First-principles data

| Crystal | Space group | System | Theory | Remark | Isotropic ²⁹Si hyperfine coupling a [MHz] | Axial ²⁹Si hyperfine coupling b (A∥ = a + 2b) [MHz] |
|---|---|---|---|---|---|---|
| c-silicon | - | scandium substitutional, charge 0, spin 1/2, about Cs symmetry, nucleus: Si with 4 Si at 2.32 to 2.36 Å, 2.32 Å from the atom with the most spin | PBEsol on HSE06 geometries | sensitive to the k-mesh; rough, as it's sensitive to the k-mesh; the isotropic part lacks core polarization | 0.73 | -2.29 |
| α-quartz silica | P3₂21 | oxygen monovacancy, charge -1, spin 1/2, about C1 symmetry, nucleus: Si with 3 O at 1.66 to 1.70 Å and 1 Si at 2.43 Å, 2.43 Å from the atom with the most spin | DD-PBE0 on HSE06 geometries | a lower, rearranged state exists; the isotropic part lacks core polarization | -614 | -27.8 |
| 4H-silicon carbide | - | carbon monovacancy, 4H polytype, charge +1, spin 1/2, on the quasi-cubic site of C, about Cs symmetry, nucleus: Si with 3 C at 1.86 to 1.90 Å, 3.24 Å from the atom with the most spin, mean of 2 alike | DD-PBE0 on HSE06 geometries | the isotropic part lacks core polarization | -118 | -15.5 |
| β-Si3N4 | P63/m | Ge on Si's site next to interstitial O, charge -1, spin 1/2, about C1 symmetry, nucleus: Si with 4 N at 1.71 to 1.74 Å, 2.84 Å from the atom with the most spin | PBEsol on HSE06 geometries | this charge is never the stable one; the isotropic part lacks core polarization | 2.03 | -0.98 |
| disilicon dinitride oxide | Cmc2₁ | iron atom occupying a silicon lattice site, charge 0, spin 2, about C1 symmetry, nucleus: Si with 1 O at 1.62 Å and 3 N at 1.72 to 1.73 Å, 3.14 Å from the atom with the most spin | DFT-HSE06 | the isotropic part lacks core polarization | -4.34 | -0.69 |